Calculations on intermetallic Sr$_2$Ca$_4$La(11$\bar{2}$0) [P3m1] (slab thickness = 9.7 Å) with r2SCAN yield a work function Φ of 2.7 eV.
With r2SCAN, we obtain for a F-for-O substitution (site 3 of 4) in ordered Sn$_{0.25}$Ge$_{0.75}$O$_2$ [Pmmm] (1 in every 32 substituted) an a of 2.973 Å, a cell length b of 6.428 Å, a c-axis length of 6.413 Å, a ⟨d⟩ from the doped site to its 3 NNs of 2.088 Å and a change in cell volume per atom of 1.879 %.
Calculations on Sr substituting for Cd in CdIn2O4 [I41/amd] (1 in 4) with B1WC yield a calculated largest energy gap near the Fermi level of 2.424 eV and a calculated ε(lowest unoccupied) − ε(highest occupied) of 2.424 eV.
Calculations on a neutral Pd monovacancy in intermetallic CoPd$_2$ [I4/mmm] (27 atoms per supercell) with PBEsol yield a mean radial displacement of the defect's first coordination shell (positive outward) of -0.034 Å and a max. displacement of host atoms of 0.081 Å.
Calculations on intermetallic Y$_2$Pt$_2$In(100) [P4/mbm] (slab thickness = 15.4 Å) with WC (remark: doubtful) yield a density of states N(E) averaged over approximately E$_F$ ± 0.2 eV of 0.609 states/eV per atom.
Calculations on a W-for-Ti substitution (13-fold site) in intermetallic Ti$_6$FeIn$_2$ [P$\bar{6}$2m] (1 in every 18 substituted) with r2SCAN-L (remark: doubtful: it includes the strain energy of another functional's geometry) yield an energy of substitution of 1.0 eV.
With r2SCAN, we obtain for Fe$_2$GeO$_5$(001) [Cmcm] (slab thickness = 4.7 Å) a γ$_{surf}$ of 1.2 J/m².
Calculations on TaN [P-62m] with TPSS yield a density of states N(E) averaged over approximately E$_F$ ± 0.4 eV of 0.115 states/eV per atom.
With HSE06, we obtain for YGaI$_2$Cl$_2$ [P$\bar{1}$] a calculated band gap of 2.6 eV.
With PBEsol, we obtain for intermetallic Ti$_4$AgZn [P4/mmm] an elastic stiffness c33 of 148.1 GPa, an elastic stiffness c44 of 95.88 GPa, a polycrystalline Poisson's ratio ν (Hill average) of 0.318, a polycrystalline P-wave velocity of 5.561 km/s, an aggregate shear-wave velocity V$_S$ of 2.875 km/s and a Θ$_D$ (elastic) of 379.2 K.
Calculations on Ca$_2$MgSe$_3$ (calcium magnesium selenide) [Immm] with r2SCAN+D3(BJ)-ATM yield a formation energy from the elements of -2.0 eV/atom.
Calculations on Zr$_3$N$_2$S [P6$_3$/mmc] with HSE06 yield a density of states N(E) averaged over approximately E$_F$ ± 0.4 eV of 0.236 states/eV per atom.